Simulation summary

Q: What does a collision-limit estimate on ωB97M(2)//PBE0-D3(BJ) with Lindemann falloff give for the gas-phase reaction CH3CH2CH3 → C2H5 + CH3 (remark: not checked against measurements)?
A: The log10 of an upper bound on the rate constant in s⁻¹ (300 °C, in 100 Pa of N2) is -14.9.

Task: estimate the rev-vdW-DF2 result for the TS geometry for migration of atomic hydrogen into Rh(110) (H areal density 1.6 nm⁻², path endpoints: lowest-energy subsurface sites ≤ 2.15 Å and 2.15–4.3 Å deep).
Answer: vibrational frequency of H in the fixed host (lower of two modes across the path) 1571 cm⁻¹ and vibrational frequency of H in the fixed host (higher of two modes across the path) 1596 cm⁻¹

Task: estimate the HSE06 result for V_O defect in amorphous In-Zn oxide, In/Zn = 5/1 (174-atom supercell, sample 4) (remark: a learned potential made the glass; not checked against measurements; corrected for the glass's own relaxation).
Answer: long-range migration barrier from the deepest site (charge +2) 1.31 eV

Task: estimate the r²SCAN on r²SCAN+rVV10 geometries result for the reaction Si-O + HF → Si-F + H-O of one molecule with one Si-O bond in porous organosilicate glass (SiCOH) with two methyl groups to three Si (modelled as Si27C18O45H54) (at one 1.63 Å bond picked for a low product, with the attacked Si bonded to 3 O and 1 C, and the leaving O to 2 Si at an angle of 138° to the bond) (remark: the same calculation in r2SCAN+rVV10 missed its lab check on reaction energies; the glass is a bond-switching model).
Answer: reaction energy (from the free gas and the empty glass, negative if favourable) -0.60 eV

Task: estimate the HSE06 result for V_O in amorphous In-Ga-Zn-O (In:Ga:Zn = 4:2:3 at. ratio) (168-atom supercell, sample 2) (remark: a learned potential made the glass; not checked against measurements; the RPA puts such levels lower in energy).
Answer: transition level below conduction band (+2/0, between each charge's most stable site) -0.12 eV

Task: estimate the ωB97M-V//ωB97X-D3(BJ) result for gaseous HfF(NH3)⁻ (anion of: amminefluorohafnium) (remark: a ground state's spin is unsure; more diffuse functions might bind the anion more).
Answer: ground-state spin multiplicity 3

Q: What does r²SCAN+rVV10 give for CH₄(ads) on clean Ir(111) (adsorbed without dissociation, 0.98/nm²)?
A: The shortest nonbonded distance from adsorbate H to surface Ir is 2.88 Å and the largest change in C-H bond length on adsorption is 0.006 Å.

Task: estimate the r2SCAN result for a Ga atom (bonded to 4 O and 1 H; to 4 O without the defect; 2.14 Å from the defect) at interstitial H (charge -1; as H on metal; nearest metals In at 1.9 Å, Zn at 2.1 Å, Ga at 2.1 Å, Zn at 2.3 Å and In at 3.1 Å) in amorphous InGaZnO4 (remark: not checked against measurements; a learned potential made the glass; usually not the lowest form at this charge; without the cell's charged background, about 0.2 eV higher per unit of positive charge; with the core hole its sign may differ).
Answer: initial-state Ga 1s binding-energy shift (relative to its element's mean in the defect-free film) 0.00 eV and initial-state Ga 1s binding-energy shift (relative to the same atom without the defect) -0.15 eV

Q: What does r²SCAN on r²SCAN+rVV10 geometries give for a C atom (in C6H18N3Sn; bonded to 3 H and N; C-N 1.48 Å; one of 5 alike) of the adsorbed product of the step O-H* + Sn(NMe2)4 → O-Sn(NMe2)3* + HNMe2 on (001)-oriented monoclinic HfO₂ after surface hydroxylation (7.6 × 10¹⁴ OH/cm² in bridging sites) (adsorption density 0.95 nm⁻²) (remark: the product may have lower forms)?
A: The Bader charge of C (ground state) is 0.30 e, the Bader charge of C (with the core hole, counting its charge) is -0.81 e, the adsorbate's gain of Bader electrons with the core hole (which overstates the charge transfer) is 0.15 and the range of the initial-state C 1s shifts over the like atoms (highest less lowest) is 0.37 eV.

Q: What does scalar-relativistic LDA give for a pair of neutral Li and N atoms in vacuum (collision treated classically, repulsive wall only, lowest state found, as a function of relative translational energy) (remark: not checked against measurements)?
A: The momentum-transfer cross section (at 100 eV) is 0.724 Å², the momentum-transfer cross section (at 300 eV) is 0.329 Å², the momentum-transfer cross section (at 1000 eV) is 0.112 Å² and the momentum-transfer cross section (at 3000 eV) is 0.0306 Å².

Q: What does DLPNO-CCSD(T)/CBS//B3LYP-D4 plus ωB97M-V/SMD solvation give for the aqueous-phase reaction between H₂O and SiF₃(OB(OH)₂) producing B(OH)₃ and SiF₃(OH) (non-ionized species at 1 mol·L⁻¹ in pure water, solvent not modeled explicitly) (remark: checked against only a few measurements)?
A: The Gibbs energy of reaction at 25 °C is -13.5 kJ/mol.

Task: estimate the r2SCAN result for the point defect Cu(Mo) in MoN (Pnma, orthorhombic) (chemical potentials bounded by the elemental phases or spontaneous vacancy formation, competing compounds not considered) (remark: not checked against measurements; the perfect host can distort, which makes this less sure).
Answer: solution energy (Mo-rich, Cu from bulk Cu) 2.05 eV and solution energy (N-rich, Cu from bulk Cu) 1.02 eV

Task: estimate the TASK on r²SCAN+rVV10 geometries result for 2H-MoSe2 (P63/mmc) with N on 6.25% of the Se sites (2.0×10²¹ cm⁻³) (bulk layered crystal, periodic array of neutral dopants, at the undoped r2SCAN+rVV10 lattice, no spin-orbit coupling) (remark: not checked against measurements; its carriers are neither clearly free nor bound).
Answer: energy of the conduction valley at 0.25 of the way from K to H relative to the band edge (undoped host) 0.033 eV, change on doping in the energy of the conduction valley at 0.25 of the way from K to H relative to the band edge -0.294 eV and depth of the valence valley at K below the valence band edge (undoped host) 0.329 eV

Task: estimate the PBEsol on HSE06 geometries result for F on O's site next to interstitial H in alpha-Al2O3 (R-3c) (charge +1, spin 1/2, about C1 symmetry, nucleus: Al with 5 O at 1.86 to 1.95 Å, 1 H at 1.93 Å and 1 F at 2.03 Å, 1.93 Å from the atom with the most spin) (remark: this charge is never the stable one; the isotropic part lacks core polarization).
Answer: isotropic ²⁷Al hyperfine coupling a -5.09 MHz and axial ²⁷Al hyperfine coupling b (A∥ = a + 2b) 4.20 MHz

Q: What does HSE06 on r²SCAN geometries give for an O atom (bonded to 3 Ga at 1.88 to 1.95 Å) in amorphous GaZnO_x (Ga/Zn = 2/1) (melt-quench model no. 1, without defects) (remark: such values missed their lab check; a learned potential made the glass)?
A: The quadrupole coupling C_Q of ¹⁷O is 6.89 MHz.

Q: What does ωB97M-V/SMD//B3LYP-D4 with no outer waters give for the aqueous conversion of [Zn(C6H5O)(H2O)5]⁺ (octahedral, singlet, ligand bound by 1 phenolic O) to [Zn(C6H5O)(H2O)4]⁺ (trigonal bipyramidal, singlet, ligand bound by 1 phenolic O) (balanced by liquid water; ligand, in any protonation state: phenolate) (remark: not checked against measurements)?
A: The standard Gibbs energy change at 25 °C is 2.9 kJ/mol.

Task: estimate the rev-vdW-DF2 result for an ordered monolayer of the phosphonic acid C12H27O3P (R-PO(OH)2 → RPO3H* + ½ H2, R = dodecyl) on bare Cu(100) (5.26 molecules per nm², 2 per cell) (remark: this kind of calculation missed its lab check; such tilts were far too large; a proton has passed between the heads, so the equation gives their average form).
Answer: mean tilt of the tails from the surface normal 23.5 degrees

Q: What does PBEsol on HSE06 geometries give for the model's 4 O atoms bonded to four Al in the amorphous Al2O3 in a stack of orthorhombic HfO2(100) on amorphous Al2O3 (remark: atoms' shifts narrowly missed their lab check; one small model of the interface; the band offset between the layers probably has the wrong sign)?
A: The mean initial-state O 1s binding-energy shift (relative to the mean line inside the orthorhombic HfO2) is -0.03 eV, the lowest initial-state O 1s binding-energy shift (relative to the mean line inside the orthorhombic HfO2) is -0.33 eV and the highest initial-state O 1s binding-energy shift (relative to the mean line inside the orthorhombic HfO2) is 0.23 eV.

Task: estimate the r²SCAN+rVV10 result for the removal of one surface atom as RuF2(g) on clean Ru(0001) surface after uptake of 23.8 F atoms/nm² (0.76 nm² slab cell) (remark: not checked against measurements; a rebuilt layer, which a real surface needn't reach; an upper bound).
Answer: removal energy (at the easiest site found, with any ligands taken from the surface) 3.85 eV

Q: What does B3LYP-D4/C-PCM give for the third intermediate in the aqueous cleavage of the Si-O bond of SiF3-OSi(NH2)3 (a cluster model of silicon oxynitride) by HF (3 further explicit waters, etchant at 1 mol/L, associative path; at this point: adduct)?
A: The Si-O distance (bond to the leaving group) is 1.789 Å.

Q: What does rev-vdW-DF2 give for the Langmuir–Hinshelwood step Ta(CH₃CH(CH₂)CH₃)I4(ad) + H(ad) → TaI₄(ad) + CH₃CH(CH₃)CH₃(ad) on Al₃Ta(110) with Al termination (remark: this method missed its lab check)?
A: The activation barrier from the separately adsorbed reactants is 0.49 eV.

Task: estimate the r²SCAN-D4//ωB97X-D3(BJ) result for SiFClBr⁻ formation by electron attachment to gas-phase SiHFClBr with loss of a neutral hydrogen atom (remark: not checked against measurements).
Answer: thermochemical threshold energy at 0 K 1.06 eV

Task: estimate the r²SCAN+rVV10 result for a 4-atom Sb cluster on monolayer h-BN (lowest flat-lying form).
Answer: shortest Sb-Sb distance within the cluster 2.77 Å, shortest distance to a surface N atom 3.54 Å, net Bader charge on the cluster 0.05 e, net Hirshfeld spin moment on the cluster 0.0 μB and adhesion energy against the free cluster frozen in this shape (positive if bound) 0.55 eV

Q: What does r²SCAN-D4//PBE0-D3(BJ) give for the gas-phase reaction SiCl(CH3)3 → SiCl(CH3)2 + CH3 (remark: not checked against measurements)?
A: The reaction enthalpy at 298 K is 358.8 kJ/mol.

Q: What does r²SCAN-D4/SMD//B3LYP-D4 with no outer waters give for the aqueous conversion of [Fe(C6H5O7)(H2O)3]⁻ (octahedral, quintet, ligand bound by 1 alcohol OH and 2 carboxyl O, protonated at coordinated alcohol O) to [Fe(C6H5O7)(H2O)4]⁻ (octahedral, quintet, ligand bound by 2 carboxyl O, protonated at alcohol O) (balanced by liquid water; ligand, in any protonation state: citrate) (remark: not checked against measurements)?
A: The standard Gibbs energy change at 25 °C is 35.3 kJ/mol.

Task: estimate the r2SCAN result for a Ga atom (neighbours O at 1.83, 1.84, 1.84 and 1.90 Å; nearest metal In at 3.06 Å) in a-In–Ga–Zn–O with cation ratio In:Ga:Zn = 5:1:6 (melt-quench model no. 3, without defects) (remark: not checked against measurements; a learned potential made the glass).
Answer: initial-state Ga 1s binding-energy shift (relative to its element's mean in the defect-free film) -0.16 eV

Q: What does ωB97M-V//PBE0-D3(BJ) give for the gas-phase reaction LaCp2(SiH3) → LaCp2 + SiH3 (remark: not checked against measurements)?
A: The bond dissociation enthalpy at 298 K is 263.4 kJ/mol, the Gibbs energy of reaction at 298 K and 1 bar is 223 kJ/mol, the Gibbs energy of reaction at 500 K and 1 bar is 194 kJ/mol and the Gibbs energy of reaction at 700 K and 1 bar is 166 kJ/mol.

Q: What does r²SCAN+rVV10 give for the band of the antisymmetric C-H stretch of CH3 bonded to N (the lower in wavenumber of 2 such; 2 modes per cell) at the reacting site after the step O-H* + SiMe2(NMe2)2 → O-SiMe(NMe2)2* + CH4 on α-cristobalite SiO₂(101) with a single-silanol density of 4.9 nm⁻² (1.6 nm² per periodic cell) (remark: not checked against measurements; the product may have lower forms)?
A: The infrared intensity (per cell, field normal to the surface) is 1.1 km/mol.

Q: What does scalar-relativistic r²SCAN give for a pair of neutral Be and Ti atoms in vacuum (lowest-energy spin-unrestricted solution found)?
A: The expectation value of S² (2.2 Å apart) is 6.04.

Task: estimate the HSE06 ΔSCF result for a Si atom (bonded to 1 O at 1.66 Å and 3 Si at 2.36 to 2.42 Å; 4.9 Å from the defect's centre; 0.7 Å into the Si0.75Ge0.25 from the interface) at interstitial H (charge +1; 1.0 Å into the amorphous SiO2 from the interface) in a stack of SiO2 on Si0.75Ge0.25(001) strained to Si (remark: atoms' shifts narrowly missed their lab check; one small model of the interface; the alloy is an ordered stand-in; the frozen core made Si's shifts 12% too large in test molecules).
Answer: core-level Si 2p binding-energy shift (relative to the same atom without the defect) 0.33 eV

Task: estimate the r2SCAN result for the point defect Rhᵢ in beta-Si₃N₄ (lowest-energy configuration for each charge state) (remark: not checked against measurements).
Answer: relaxation volume (charge +1, Fermi level at the valence band top) 3.1 Å³ and relaxation volume (charge +1, Fermi level at the conduction band bottom) 5.4 Å³

Q: What does B3LYP-D4/C-PCM with no outer waters give for aqueous [Hg(NH3)4]²⁺ (tetrahedral, singlet)?
A: The shortest bond length from Hg to ammonia is 2.302 Å and the longest bond length from Hg to ammonia is 2.307 Å.